Simulation summary

We ran PBEsol on rescaled r2SCAN geometries on B trapped at a vacancy of C in Ta2AlC (space group P6_3/mmc, no. 194) (B next to 6 Ta) (remark: not checked against measurements; the lowest interstitial has a host atom off its site, which may take a high barrier to reach; in the undisturbed crystal it would dissolve less, bind to vacancies more strongly and perhaps move faster) and found that its binding energy of interstitial B to the vacancy (positive if they attract, without zero-point energy) is 3.22 eV and its binding energy of interstitial B to the vacancy (positive if they attract, with zero-point energy from r2SCAN) is 3.22 eV.